Simulation summary

HSE06 predicts that monoclinic PtSeO₄ (#15) has a lattice thermal conductivity along the most conductive direction at room temperature from the Boltzmann transport equation with HSE06 of 9.29 W/(m K). HSE06 predicts that tetragonal CuGa₃As₂Se₂ (#115) has a lattice thermal conductivity along the most conductive direction at room temperature from the Boltzmann transport equation with HSE06 of 11.51 W/(m K). HSE06 predicts that GaAl3O6 (P-1) has a lattice thermal conductivity along the most conductive direction at room temperature from the Boltzmann transport equation with HSE06 of 24.16 W/(m K). HSE06 gives delafossite AgScO₂ (#166) a lattice thermal conductivity along the most conductive direction at room temperature from the Boltzmann transport equation with HSE06 of 31.96 W/(m K). HSE06 gives cubic Dy₃Cu₃Sb₄ (dysprosium copper antimonide) (#220) a lattice thermal conductivity along the most conductive direction at room temperature from the Boltzmann transport equation with HSE06 of 2.12 W/(m K). HSE06 predicts that TlTaTeO6 (P312) has a lattice thermal conductivity along the most conductive direction at room temperature from the Boltzmann transport equation with HSE06 of 3.55 W/(m K). HSE06 gives orthorhombic praseodymium gallate a lattice thermal conductivity along the most conductive direction at room temperature from the Boltzmann transport equation with HSE06 of 6.53 W/(m K). In the lab, GaN (P63mc) shows a thermal conductivity of 2 W/(cm K) (single crystal, 1e+18 carriers per cm³, in the basal plane, 298 K, n-type, laser flash). HSE06 gives wurtzite GaN (P63mc) (temperature: 300) a lattice thermal conductivity along the most conductive direction at room temperature from the Boltzmann transport equation with HSE06 of 236.68 W/(m K), a mean phonon thermal conductivity κ_ph at room temperature for isotopically pure material (Boltzmann transport, HSE06) of 319.40 W/(m K), a relative weight of the four-phonon channel in the scattering of phonons that carry heat, from HSE06-based Boltzmann transport at room temperature of 5.5 %, a HSE06 BTE mean free path Λ_50 at 50% thermal conductivity accumulation at room temperature of 353.5 nm, a lattice thermal conductivity κ_a at room temperature (Boltzmann transport, HSE06 hybrid functional) of 236.68 W/(m K) and a lattice thermal conductivity along the b axis at room temperature from the Boltzmann transport equation with HSE06 of 236.68 W/(m K).